bixbyite indium(III) oxide, As(O), charge +2, spin 1/2, about C1 symmetry, nucleus: O with 1 As at 1.79 Å and 2 In at 2.23 to 2.24 Å, 1.79 Å from the atom with the most spin | DD-PBE0 on HSE06 geometries (remark: this charge is never the stable one) | isotropic ¹⁷O hyperfine coupling a -8.64 MHz | axial ¹⁷O hyperfine coupling b (A∥ = a + 2b) -15.1 MHz | quadrupole coupling eQVzz/h of ¹⁷O -6.99 MHz | net spin on the atom (in its Voronoi cell) 0.080 electrons
bare Cu2O(111) surface, C atom (in C3H7Cl2Si; bonded to 3 H and C) of reacted Si(nPr)Cl3 (split into C3H7Cl2Si (on Cu and O) and Cl (on Cu)), coverage 0.81 per nm² | r²SCAN on r²SCAN+rVV10 geometries (remark: another termination may be more stable; the surface is metastable, as it has a lower form; includes a rearrangement of the slab; other products may be lower) | Bader charge of C (ground state) -0.06 e | Bader charge of C (with the core hole, counting its charge) -1.13 e | adsorbate's gain of Bader electrons with the core hole (which overstates the charge transfer) 0.14
amorphous In-Ga-Zn-O (In:Ga:Zn = 10:1:1), In atom (bonded to 5 O at 2.01 to 2.31 Å), defect-free, quenched sample 5 | r2SCAN (remark: such values missed their lab check, which had only other elements; a learned potential made the glass) | quadrupole coupling C_Q of ¹¹⁵In -326 MHz | field-gradient asymmetry η 0.68
cyclo-C(CHCH)CHCHCHCH_ads at the Rh(100) surface | optB88-vdW//rev-vdW-DF2 (remark: the same calculation in rev-vdW-DF2 missed its lab check) | formation energy (against CH4(g) and H2(g)) 5.13 eV
ZrO2 in the polar orthorhombic Pca2_1 structure with La replacing 6.25% of the cations and O vacancies on 1.56% (compensating) and 3.12% (uncompensated) of the O sites, stress-free, one quasi-random Zr30La2O61 cell, uniform polarization reversal with oxygen crossing the cation planes, through Pbcm | r2SCAN (remark: not checked against measurements; an electronic state is unsure) | energy of the reversed state relative to the start, with the dopants left in place 5.2 meV per formula unit | spontaneous polarization (half the charge switched along c) 70.5 μC/cm²
Re (rhenium) (P6_3/mmc), Fe(Re) | RPBE on r²SCAN geometries | magnetic moment of Fe 1.04 μB
bare beta-Si3N4 (0001), band of the N-C stretch of CH2 bonded to C and N (mixed with the C-C stretch of CH3 bonded to C; the 3rd highest in wavenumber of 4 such; 2 modes per cell) at the reacting site after the step Hf(NEtMe)4 → Hf(NEtMe)3* + NEtMe*, 1.5 nm² cell | PBEsol (remark: such values missed their lab check in r2SCAN+rVV10; the product may have lower forms) | harmonic wavenumber (intensity-weighted mean) 864 cm-1
slab model of the monoclinic HfO2 (001) surface (P21/c, free-standing, 6 cation layers), 2×1 cell, bare, doped with 1 Ti for Hf per 53 Å² cell, dopants in the outermost cation layer | one-shot HSE06 on r²SCAN+rVV10 orbitals and geometries (remark: not checked against measurements; includes a lasting rearrangement of the host; the k-mesh can miss a band edge) | electron affinity (face near the dopants) 3.38 eV
cubic yttria (Ia-3), Co(Y), charge -2, spin 1, on the Y site with 6 O at a mean 2.28 Å, about C1 symmetry, nucleus: Co with 3 O at 2.01 to 2.09 Å, part of the defect and with the most spin | DD-PBE0 on HSE06 geometries | net spin on the atom (in its Voronoi cell) 2.137 electrons
HCOOH* → HCOO* + H* on Ru(10-15) with 1.2 chd per nm², 1.69 nm² cell, chd: 1,3-cyclohexadiene | optB88-vdW//rev-vdW-DF2 (remark: the same calculation in rev-vdW-DF2 missed its lab check on clean surfaces' barriers) | activation barrier from the adsorbed reactant 0.31 eV | reverse activation barrier from the separately adsorbed products 1.60 eV
initially bare TiN(100), then modified (N replaced by O: 1.4 per nm²), recoil ejection of O from the surface, kick along the outward normal to the O atom, which has 5 O-Ti bonds to the surface and lies 0.14 Å below the highest atom, 0.71 nm² cell at 0 K | r²SCAN molecular dynamics (remark: not checked against measurements) | outward kinetic energy left to the O once it has escaped (estimated after a recoil of 8.929 eV) 0.02 eV | outward kinetic energy left to the O once it has escaped (estimated after a recoil of 9.42 eV) 0.59 eV | outward kinetic energy left to the O once it has escaped (estimated after a recoil of 11.47 eV) 2.67 eV
wurtzite aluminum nitride, (Hf(Al) + Zr(Al)) complex, charge -1, spin 1/2, about Cs symmetry, nucleus: Al with 4 N at 1.80 to 1.92 Å, 3.22 Å from the atom with the most spin, mean of 2 alike | HSE06 | quadrupole coupling eQVzz/h of ²⁷Al -4.96 MHz | field-gradient asymmetry η 0.63 | net spin on the atom (in its Voronoi cell) 0.006 electrons | net s spin on the atom (in its PAW sphere) 0.003 electrons | net p spin on the atom (in its PAW sphere) 0.002 electrons | net d spin on the atom (in its PAW sphere) 0.001 electrons